Computed values

Y3SbO6 (Ibca) by DFT-HSE06 -> calculated VBM–CBM gap 3.18 eV